1. rock-salt scandium monoselenide, Bi$_{\mathrm{Sc}}$, 1 of 16 replaced: DFT-LDA density of states within about 0.4 eV of the Fermi level 0.682 states/eV per atom